| compound | system | method | remark | result |
|---|---|---|---|---|
| a-SiO2 in the dried state (surface concentration of free OH: 1.4/nm²) with Si sites that are strained and exposed | reaction MoCl5 → MoCl4* + Cl* (opening one of the surface's Si-O bonds), slab cell with a surface area of 1.45 nm² | HSE06-D3(BJ)//r²SCAN+rVV10 | not checked against measurements; one patch of a glass that a learned potential made; the slab has a lower form | reaction energy with the products still adsorbed, referenced to the separated reactants -3.44 eV |
| surface step CH3CH* + O* → CH3C* + OH* on the (111) face of iridium | - | optB88-vdW//rev-vdW-DF2 | not checked against measurements | ΔE of reaction with adsorbates at infinite separation -0.66 eV |
| amorphous Al2O3 | reaction Al-O + NH3 → Al-NH2 + H-O of one molecule with one Al-O bond, mean over 3 typical bonds | rev-vdW-DF2 on r²SCAN+rVV10 geometries | the same calculation in r2SCAN+rVV10 missed its lab check on reaction energies; a learned potential made the glass; the search is unsure in glasses with a metal; at some sites the attacked bond doesn't fully break | product-state energy with the free molecule plus empty glass as the zero of energy (negative = more stable) 2.28 eV |
| the reaction CH2CN* + O* → CHCN* + OH* on Mo(110) | - | r²SCAN+rVV10//rev-vdW-DF2 | not checked against measurements | ΔE of reaction with adsorbates at infinite separation 0.81 eV |
| W(110) with 8.0 F per nm² on its terrace | etch step *WO2 + *F → WO2F(g) (the W is an adatom, and takes F from the terrace), 1.13 nm² cell | rev-vdW-DF2//r²SCAN+rVV10 | not checked against measurements; the open-shell product is less sure | reaction energy to the separated products 4.18 eV; product desorption energy 4.21 eV; desorption energy of the gaseous product from its lowest adsorbed form found 4.52 eV |
| reaction Ta((CH3)3CN)(N(CH3)2)3* → Ta((CH3)3CN)(N(CH3)2)2* + N(CH3)2* on Si-terminated TaSi2(10-12) | - | rev-vdW-DF2 | this method puts whole depositions too far uphill | ΔE of reaction with adsorbates at infinite separation -1.61 eV |
| amorphous SiO_x (x = 1.5) in a supercell of composition Si44O66 | reaction Si-Si + HF → Si-F + H-Si of one molecule with one Si-Si bond, one typical bond, r = 2.33 Å, attacked Si with CN_O = 1 and CN_Si = 3, leaving Si with CN_O = 3 and CN_Si = 1, leaving-atom angles to the bond 105°/110°/115° | r²SCAN+rVV10 | this method missed its lab check on reaction energies; the glass is a bond-switching model | product-state energy with the free molecule plus empty glass as the zero of energy (negative = more stable) -0.82 eV |
| OH-terminated amorphous TiO2 (4.1 OH nm⁻²) | reaction Ru(tmm)(CO)3 → Ru(tmm)(CO)2* + CO (Ru(tmm)(CO)3 = tricarbonyl(trimethylenemethane)ruthenium) at a full inhibitor layer of butanethiol (bound by BuSH + OH* → C4H9S* + H2O; 2.7 per nm²), less one molecule per cell,, slab cell with a surface area of 1.46 nm² | HSE06-D3(BJ)//r²SCAN+rVV10 | not checked against measurements; one patch of a glass that a learned potential made | reaction energy with the products still adsorbed, referenced to the separated reactants 0.71 eV; reaction energy from the separated reactants to the separated products 0.85 eV |
| surface reaction SiFN(CH3)2(a) → N(CH3)2(a) + SiF(a) over Si-terminated PtSi(011) (axes b < a < c) | - | rev-vdW-DF2 | not checked against measurements | ΔE of reaction with adsorbates at infinite separation 0.07 eV |
| the reaction Ni(CH2CHCH2)(Cp)* → Ni(Cp)* + CH2CHCH2* on Al/Ni-terminated NiAl(110) | - | rev-vdW-DF2 | this method puts whole depositions too far uphill | ΔE of reaction with adsorbates at infinite separation -1.36 eV |
| Si(001)-(2×1):H surface, apart from the reacting sites | reaction GeH3* + H* → GeH2* + H2(g) (elimination from an adsorbed fragment; the group's H leaves with the other site's H) at the two atoms of one dimer (Ge-GeH3 and Ge-H), lateral cell area of 2.36 nm² | HSE06-D3(BJ)//r²SCAN+rVV10 with a ωB97M-V cluster correction | not checked against measurements; the path's product lies well above the lowest | reaction energy to the separated products 2.37 eV; ΔE_rxn (adsorbed products, before desorption) 2.21 eV; desorption energy of the gaseous product 0.16 eV |
| dissociation of adsorbed CH3CHO into adsorbed CH2CHO and H on Cu(111) | - | rev-vdW-DF2 | not checked against measurements | ΔE of reaction with adsorbates at infinite separation 0.17 eV |